DFT results

r²SCAN run on Pb4SnSSe4 (R3m), (11-20) surface plane, 8.5 Å thick film finished: electron affinity (EA) = 3.33 eV
TM run on Hf3Se4Te2 (C2/m), isolated sheet, number of layers: 1 finished: electron affinity (EA) = 4.82 eV
GGA-PBEsol run on InAlP2 (I-42d), (110) surface, 6.0 Å film finished: electron affinity (EA) = 4.85 eV
EV93 run on ordered PbSe0.5Te0.5 (P2/m), (1 1 0) surface plane, 11.5 Å thick film finished: electron affinity (EA) = 3.43 eV
HISS run on Gd2SCl4 (C2/c), (0 0 1) surface plane, 6.8 Å thick film finished: electron affinity (EA) = 2.05 eV
r²SCAN run on K2SnBr4 (C2/m), (1 0 0) surface plane, 18.6 Å thick film finished: electron affinity (EA) = 2.44 eV
DFT-LDA run on AgGaP2Se6 (P-31c), isolated sheet, N = 2 layers finished: electron affinity (EA) = 4.91 eV
r²SCAN run on Ga3BN2P2 (P3m1), (11-20) surface plane, 8.3 Å thick film finished: electron affinity (EA) = 4.15 eV
HSE12s run on ordered MoSe1.5Te0.5 (P2/m), isolated sheet, N = 3 layers (remark: doubtful) finished: electron affinity (EA) = 4.27 eV
HSE run on ordered CdS0.5Te0.5 (Pmn21), (1 0 0) surface plane, 13.1 Å thick film finished: electron affinity (EA) = 3.93 eV
TASK run on ordered Ba0.5Sr0.5Au2 (P6/mmm), (11-20) surface plane, 4.8 Å thick film finished: electron affinity (EA) = 3.58 eV
HSE12s run on ordered Rb0.5Li0.5Br (Immm), (0 0 1) surface plane, 7.7 Å thick film finished: electron affinity (EA) = 2.05 eV
GGA-PBEsol run on KLiS (P63/mmc), (11-20) surface plane, 6.2 Å thick film finished: electron affinity (EA) = 2.09 eV
HSE run on CsNaPH (P3m1), (11-20) surface plane, 20.3 Å thick film finished: electron affinity (EA) = 1.68 eV
GGA-PBEsol run on InAl4PSb4 (I-4), (100) surface, 14.4 Å film finished: electron affinity (EA) = 4.41 eV
PBEsol+SOC run on La2CoAlO6 (R-3), (11-20) surface plane, 5.4 Å thick film (remark: doubtful) finished: electron affinity (EA) = 4.87 eV
DFT-LDA run on ordered Hg0.4Zn0.6Se0.8Te0.2 (R3m), (0 1 0) surface plane, 8.4 Å thick film finished: electron affinity (EA) = 4.68 eV
HSE run on wolframite-type GaNbO4, (0 1 0) surface plane, 16.7 Å thick film finished: electron affinity (EA) = 3.93 eV
r²SCAN run on ScBi2AlO6 (P21/c), (0 1 0) surface plane, 8.4 Å thick film finished: electron affinity (EA) = 3.02 eV
r²SCAN run on Cs2RuCl6 (Fm-3m), (1 1 0) surface plane, 3.6 Å thick film finished: electron affinity (EA) = 5.29 eV
GGA-PBEsol run on MgCd2Te3 (Cmc21), (1 1 0) surface plane, 9.0 Å thick film finished: electron affinity (EA) = 3.64 eV
r2SCAN+SOC run on IrF3 (R-3c), (11-20) surface plane, 12.4 Å thick film finished: electron affinity (EA) = 6.09 eV
r²SCAN run on LaBS3 (P21/m), (1 0 0) surface plane, 15.1 Å thick film finished: electron affinity (EA) = 3.92 eV
HSEsol run on Cu2SnS3 (Imm2), (0 1 0) surface plane, 11.4 Å thick film (remark: doubtful: this k-mesh is coarse for a metal) finished: electron affinity (EA) = 4.63 eV